gaseous SeOF⁻ (singlet, anion of: fluorooxoselenium) was studied in ωB97M-V//ωB97X-D3(BJ), where its singlet–triplet electronic energy gap (ET − ES) equals 0.38 eV.